{"formula": "sphalerite-type CdSe", "case": "under uniaxial strain of -3% in the [110] direction", "xc": "N12", "lowest optical phonon at the zone centre (negative if imaginary) [cm⁻¹]": 162.6}
{"formula": "tetragonal CuPS3", "sg": "P42/mnm", "xc": "r2SCAN meta-GGA", "remark": "without LO-TO splitting", "top optical phonon [cm-1]": 572}
{"formula": "monoclinic CaSr3SiGeO8", "sg": "C2", "xc": "r2SCAN+D3(BJ)", "remark": "doubtful", "hole mass (harmonic mean over directions) [m_e]": 2.205}
{"formula": "rhombohedral Al3In2AsSb4", "sg": "R3m", "xc": "HSE06 hybrid DFT", "volume [Å³/atom]": 30.2}
{"formula": "gamma-CuTi", "case": "(100) in-plane biaxial strain of +2.4%", "xc": "r2SCAN meta-GGA", "lattice constant c [Å]": 6.003, "density [g/cm³]": 6.436, "mean distance to the nearest neighbour [Å]": 2.593, "shortest distance from Cu to its first shell of neighbours [Å]": 2.545, "longest distance from Cu to its first shell of neighbours [Å]": 2.774, "strain normal to the (100) plane [%]": -2.795, "lab value": "unstrained CuTi (B11, P4/nmm): a = 3.12, c = 5.92 Å; unstrained CuTi (amorphous): density = 6.25 g/cm³"}
{"formula": "rhombohedral AgYSSe", "sg": "R-3m", "xc": "r2SCAN meta-GGA", "lattice constant a [Å]": 4.400, "lattice constant c [Å]": 33.41, "density [g/cm³]": 5.473, "mean distance to the nearest neighbour [Å]": 2.698}
{"formula": "cubic ScBa2AsO6", "sg": "Fm-3m", "xc": "DFT-LDA", "computed smallest direct gap [eV]": 2.808}
{"formula": "cubic CsO4I", "sg": "F-43m", "xc": "SevenNet-l3i5 (machine-learned potential)", "lowest optical phonon at the zone centre (negative if imaginary) [cm⁻¹]": -94.90}
{"formula": "cubic CaSrCs2Br6", "sg": "Fm-3m", "xc": "DD-RSH-CAM", "computed smallest direct gap [eV]": 7.115}
{"formula": "Mg2SeS", "sg": "P4/mmm", "case": "1 + 1 superlattice", "xc": "HSE06 hybrid DFT", "computed band gap [eV]": 3.07}
{"formula": "Mg2Cd4Se3STe2", "sg": "P1", "xc": "DFT (PBEsol)", "density [g/cm³]": 4.905, "mean distance to the nearest neighbour [Å]": 2.579, "lattice constant a [Å]": 7.509, "lattice constant b [Å]": 7.509, "lattice constant c [Å]": 7.510, "mean distance from S to its 4 nearest neighbours [Å]": 2.525}
{"formula": "NbMo5", "sg": "Cmmm", "case": "on the lattice of VMo5", "xc": "r2SCAN meta-GGA", "phonon-limited resistivity at 300 K [μΩ cm]": 4.8}